r2SCAN predicts that half-Heusler NiErSb has a specific heat at constant volume at 298 K of 0.206 J g⁻¹ K⁻¹.
r2SCAN+U predicts that In₂MnF₈ in C2/m has a specific heat at constant volume at 298 K of 0.539 J g⁻¹ K⁻¹.